DFT results

1. Pb7SnTe8 (Fm-3m): r2SCAN+rVV10 bulk modulus 45 GPa
2. Al₂RhFe (P4/mmm): DFT (PBEsol) bulk modulus 203 GPa
3. Mg₃SbN (P6₃/mmc): r2SCAN meta-GGA bulk modulus 80 GPa
4. Al₂SiO₅ (C2/c): r2SCAN meta-GGA bulk modulus 256 GPa; vs experiment: Al2SiO5 (sillimanite, Pnma): bulk modulus = 166 GPa